Calculated properties

At the GGA-PBEsol level, gallium on the cobalt site in tetragonal Co2ZrSi2 (I4/mmm) (1 in every 10 substituted) shows a density of states N(E) averaged over approximately E_F ± 0.4 eV of 0.584 states/eV per atom. According to r²SCAN, the (100) face of orthorhombic strontium zinc oxide (Pnma) (t_film = 8.7 Å) (remark: doubtful: the cells may differ in a second way, such as a distortion that only some of them made, so their differences needn't come from the stated change) has a surface energy σ of 1.18 J/m^2. According to PBEsol+SOC, tetragonal CsNiC2N2Br (I4/mmm) has a calculated E_g of 0.52 eV. According to r²SCAN, the (100) face of tetragonal SrAuCuGe2 (I-4m2) (t_film = 8.7 Å) has a WF of 3.99 eV. According to GGA-PBEsol, tetragonal Zr2TiFe2Cu (I4/mmm) has a density of states N(E) averaged over approximately E_F ± 0.4 eV of 0.880 states/eV per atom and an enthalpy of mixing ΔH_mix from the P4/mmm end members Zr3Fe2Cu and Ti3Fe2Cu of 38.66 meV atom⁻¹. At the r2SCAN+SOC level, Ti substituting for Mo (15-fold site) in Mo4Ni3 (Cmmm) (1 in 16) shows a density of states N(E) averaged over approximately E_F ± 0.4 eV of 1.087 states/eV per atom. According to HSE, the (11-20) face of trigonal Ga2Al2P3As (P3m1) (t_film = 5.8 Å) has an ionisation energy of 6.09 eV. According to r²SCAN, monoclinic Mg2CdZnS4 (Cm) has a conduction-band effective mass of 0.22 m₀.